rev-vdW-DF2 predicts that CHCO* → CHC* + O* on Mo(111) (remark: not checked against measurements) has a reaction energy with each species adsorbed separately of -1.09 eV.
rev-vdW-DF2 gives CH₂CHC* → CHCHC* + H* on Ru(101̄1) (remark: not checked against measurements) a reaction energy with each species adsorbed separately of -0.39 eV.
RPBE//rev-vdW-DF2 predicts that SiF₃* → SiF₂* + F* on Rh(211) (remark: not checked against measurements) has a reaction energy with each species adsorbed separately of 0.48 eV.
r2SCAN+rVV10 gives the reaction O-Hf(C5H5)(NMe2)2* → O-Hf(C5H5)(NMeCH2)* + HNMe2 (hydrogen transfer between ligands; following O-H* + HfCp(NMe2)3 → O-Hf(C5H5)(NMe2)2* + HNMe2; the grafted Hf is bonded to one O of the surface) on α-cristobalite SiO₂(101) with single silanols (one OH per surface Si) at 4.9 per nm² (1.63 nm² cell) (remark: not checked against measurements) a reaction energy to infinitely separated products (best site among those sampled) of 1.88 eV and a ΔE_r to the adsorbed product state, prior to desorption of 0.74 eV.
optB88-vdW//rev-vdW-DF2 gives Ir(CH₃C(O)CC(CH₃)O)(acac) dissociation to Ir(acac) + CH₃C(O)CC(CH₃)O (all species adsorbed on Ir(211)) (acac: acetylacetonate) (remark: this method puts whole depositions too far uphill) a reaction energy with each species adsorbed separately of -0.21 eV.
optB88-vdW//rev-vdW-DF2 gives the elementary step CCCCC(ads) → CCCC(ads) + C(ads) on tetragonal MoSi₂(112) with Si termination (remark: not checked against measurements; the surface itself rearranges) a reaction energy with each species adsorbed separately of 0.86 eV.
rev-vdW-DF2//r2SCAN+rVV10 predicts that the reaction O-H* + SiMe2(tBu)(NMe2) → O-SiMe2(tBu)* + HNMe2 (SiMe2(tBu)(NMe2) = (tert-butyl)(dimethylamino)dimethylsilane) on a-Al₂O₃ (7.2 OH/nm²) (1.11 nm² cell) (remark: not checked against measurements; one patch of a glass that a learned potential made; the slab has a lower form) has an E(adsorbed products) − E(separated reactants) of -1.30 eV, an overall reaction energy, separated reactants to separated products of -0.92 eV and a ΔE_des (gaseous product) of 0.38 eV.